Simulation summary

When the (010) surface of ordered InP0.4As0.2Sb0.4 (Cm, No. 8) (8.7 Å thick layer) is calculated with HSE03, the theoretical bandgap is 1.4 eV. We ran DFT (PBEsol) on ordered GaP0.6As0.4 (R3m, No. 160) and found that its unit cell dimension a is 3.907 angstrom, its lattice constant c is 47.85 angstrom, its mass per unit volume is 4.657 g cm⁻³, its mean nearest-neighbour distance is 2.376 angstrom and its shortest interatomic distance is 2.353 angstrom. We ran HSE03 on F_C in a sheet of carbon (C) (at an equibiaxial in-plane strain of +3.2%, 1 of every 32 replaced) and found that its electron affinity is 4.4 eV. We ran SCAN on an atomically thin sheet of chromium sulfide bromide (CrSBr) (Pmmn, No. 59) (2 ML) and found that its E_vac − E_VBM is 6.5 eV. When AuInSn (I4mm) is calculated with PET-MAD-S 1.6 (machine-learned potential), the volume per atom is 23 Å³/atom. When an atomically thin sheet of ordered MoS1.5Se0.5 (Pm, No. 6) (1 layer thick) is calculated with r2SCAN meta-GGA (remark: doubtful), the electron affinity is 4.1 eV. We ran DFT-LDA on the (100) surface of TiNiGeSi (Pmn21) (7.6 Å film) and found that its work function is 4.5 eV. When TiGeO4 (Cmmm, No. 65) is calculated with DFT (PBEsol), the volume per atom is 10 Å³/atom. When the (010) surface of CoAuSi2 (Pmn21, No. 31) (5.5 Å thick layer) is calculated with DFT (PBE), the mean nearest-neighbour distance is 2.331 angstrom, the film thickness measured between the outermost atomic centers is 4.066 angstrom and the shortest interatomic distance is 2.239 angstrom. When the (001) surface of ordered Hf0.5Ti0.5O2 (C2/m, No. 12) (6.5 Å thick layer) is calculated with r2SCAN meta-GGA, the electron affinity is 3.2 eV. We ran r2SCAN+rVV10 on the (010) surface of HfZrH4 (C2/m) (5.3 Å film) (remark: doubtful: it includes the strain energy of another functional's geometry) and found that its surface formation energy is 2.1 J/m^2. When TiRuV4W2O20 (Pm) is calculated with r2SCAN meta-GGA, the formation energy per atom is -2.2 eV atom⁻¹. We ran DFT (PBEsol) on ordered KI0.25Br0.5Cl0.25 (I4/mmm, No. 139) and found that its formation energy per atom is -1.8 eV atom⁻¹. When the (010) surface of LiSbSe2 (P21/m, No. 11) (14.4 Å thick layer) is calculated with revPBE+D3(BJ) (remark: doubtful: it includes the strain energy of another functional's geometry), the surface formation energy is 0.4 J/m^2. When an atomically thin sheet of ordered Al0.5In0.25Ga0.25Te0.25Se0.75 (Cm, No. 8) (4 ML) is calculated with HSE06@PBE, the theoretical minimum direct band gap is 1.625 eV. When an atomically thin sheet of gallium telluride (GaTe) (R3m, No. 160) (1 layer thick) is calculated with rev-vdW-DF2, the E_vac − E_VBM is 5.5 eV. When GaTe (C2/m) is measured, the ionisation energy is 4.95 eV. We ran RPBE on the (10-10) surface of hcp cobalt (P63/mmc, No. 194) (6.4 Å thick layer) (remark: doubtful: it includes the strain energy of another functional's geometry) and found that its surface formation energy is 2.8 J/m^2. Experiment gives Co (β (HCP), P63/mmc) a mean surface energy of 2.1 J/m². When the (010) surface of MgZn3O4 (Cm) (6.5 Å film) is calculated with DFT-LDA, the E_vac − E_VBM is 6.2 eV. When zuktamrurite (iron diphosphide) is calculated with DFT (PBEsol), the formation energy per atom is -0.7 eV atom⁻¹. As measured, it has a formation enthalpy of -192 kJ/mol (298 K). We ran r2SCAN meta-GGA on rhodochrosite (MnCO3) (R-3c) and found that its largest on-site spin moment is 4.259 μB. As measured, MnCO3 (R-3c) has an ordered moment of 5 μB (calcite, for Mn). We ran revPBE on the (10-10) surface of wurtzite GaN (P63mc) (5.6 Å film) and found that its E_vac − E_VBM is 5.5 eV. In experiments on GaN (P63mc), the ionisation energy is 7.5 eV (p-type; sum of electron affinity and band gap). We ran PBE+D3(BJ) on a sheet of NbSTe (R3m) (2 layers) and found that its mean nearest-neighbour distance is 2.575 angstrom, its out-of-plane distance between the outermost atoms is 9.676 angstrom and its average layer-to-layer distance is 6.289 angstrom. When Mg4CdHgZn2S8 (Cm) is calculated with HSE06@PBE, the theoretical bandgap is 2.7 eV. We ran DFT (PBE) on the (11-20) surface of ScCuS2 (P3m1, No. 156) (3.7 Å thick layer) and found that its electron affinity is 3.7 eV.